First-principles data

formula, space group, case, functional, result, expt.
CoTh2N3, No. 71, -, DFT (r2SCAN), net magnetic moment μ 0.00 μB/atom, -
SrIrP, No. 198, -, DFT (r2SCAN), G 35 GPa; elastic modulus 96 GPa, -
HgZnGe2As4, I-4, -, DFT (r2SCAN), compression modulus 65 GPa, -
(NO2)8Rh(AsF6)7F6, P-1, -, r2SCAN+rVV10, average volume per atom 12.0 A^3/atom, -
ilmenite lithium metaniobate, -, treated as non-magnetic, r2SCAN+rVV10, heat of formation -2.80 eV/atom, LiNbO3 (R3c): formation enthalpy -1338 kJ/mol
Zr2Be2In, P4/mbm, -, DFT (r2SCAN), ρ 6.26 g/cm^3; formation energy with respect to competing phases -24 meV/atom; cohesive energy 4.62 eV/atom; DOS at the Fermi level 0.44 per eV per atom, -
NaAg23S8F8, No. 1, -, hybrid DFT (HSE06), theoretical band gap 1.38 eV, -
ThAsS, No. 129, -, r2SCAN+rVV10, compression modulus 108 GPa, -